* (11-20) PbSnSeTe surface (space group R3m, no. 160), 4.4 Å film: DFT (PBEsol) electron affinity (EA) 3.60 eV
* (110) antifluorite Li2Te surface, 11.5 Å film: r2SCAN+D3(BJ) electron affinity (EA) 2.29 eV
* (100) HPbOBr surface (space group Pnma, no. 62), 7.3 Å film: DFT (PBEsol) electron affinity (EA) 3.65 eV
* AlAs, (110) film, about 14 Å thick, with Sb for the outermost As: PBE+D3(BJ) electron affinity (EA) 4.35 eV
* PbSi2 (space group P3m1), (11-20) surface, 4.2 Å film: RPBE electron affinity (EA) 4.04 eV
* GeBi2Te4, isolated sheet: DFT (PBEsol) (remark: doubtful) electron affinity (EA) 4.24 eV
* ZnSnS2 (space group R3m), sheet, 2 layers: DFT-LDA (remark: doubtful) electron affinity (EA) 4.54 eV
* (010) Mg3Zn3SSe5 surface (space group Cm, no. 8), 18.5 Å film: HSE06@PBE electron affinity (EA) 3.75 eV
* Sn2ScBiSb2Te8, isolated sheet: r2SCAN meta-GGA (remark: doubtful) electron affinity (EA) 4.42 eV
* FeOCl-type ZrNBr, isolated sheet, 1 layer: DFT-LDA electron affinity (EA) 4.65 eV
* (010) α-Bi2O3 surface, 12.1 Å film: PBE+D4 electron affinity (EA) 2.85 eV
* MnBi2Te4 (space group R-3m, no. 166), isolated sheet, 1 layer: optB88-vdW electron affinity (EA) 4.17 eV
* (110) zinc blende SiGe surface, 21.8 Å film, hydrogen-capped: DFT-LDA electron affinity (EA) 3.61 eV
* (010) PbSO3 surface (space group P2_1/m, no. 11), 8.0 Å film: r2SCAN meta-GGA electron affinity (EA) 3.30 eV
* (001) CdSb4 surface (space group P2_1/c, no. 14), 4.5 Å film: RPBE electron affinity (EA) 3.42 eV
* GeSe, isolated sheet: DFT (PBE) electron affinity (EA) 3.32 eV
* InS, Ge substituting for In in a sheet, 5.56% Ge: HSE06 hybrid DFT electron affinity (EA) 4.35 eV
* BiSbSeTe2 (space group C2/m, no. 12), isolated sheet, 2 layers: DFT-LDA electron affinity (EA) 4.77 eV
* WS2, V_{S} (q = 0) in a sheet, under +1.2% of biaxial strain in its plane, 36-atom cell: HSEsol electron affinity (EA) 4.28 eV
* (11-20) AlBNP surface (space group P3m1, no. 156), 6.3 Å film: DFT (PBE) electron affinity (EA) 3.39 eV
* In6Se5S (space group Cm), sheet, 1 layer: r2SCAN+D3(BJ) electron affinity (EA) 4.24 eV
* MoPtS3Se (space group Pm), sheet, 2 layers: rVV10 (remark: doubtful) electron affinity (EA) 5.52 eV
* (100) GeSiO4 surface (space group Cmmm, no. 65), 9.2 Å film: PBE+D3 electron affinity (EA) 5.71 eV
* Ge2SeTe (space group P21/m), sheet, 2 layers: LDA+SOC (remark: doubtful: the cells may differ in a second way, such as a distortion that only some of them made, so their differences needn't come from the stated change) electron affinity (EA) 4.14 eV